DFT results

Crystal	Case	Theory	Remark	Solution energy (against bulk Ag) [eV]	Solution energy (against a free Ag atom) [eV]
an extra Ag atom in porous organosilicate glass (SiCOH) with two methyl groups to three Si	charge +2, Fermi level at mid-gap, mean over cells' lowest sites	DFT-r2SCAN	not checked against measurements; the glass is a bond-switching model	6.08	3.21